Simulation summary

With DFT-r2SCAN, we obtain for an O atom (bonded to 1 In, 1 Ga and 1 Zn; 1.66 Å from the defect) at interstitial H (charge +1; as a hydroxyl; nearest metals In at 2.4 Å, In at 2.7 Å, Zn at 2.8 Å, Ga at 2.8 Å and In at 2.9 Å) in InGaZnO4 in the amorphous state (remark: such values missed their lab check; a learned potential made the glass) a ¹⁷O quadrupolar coupling constant C_Q of -3.08 MHz and an electric field gradient asymmetry parameter of 0.68.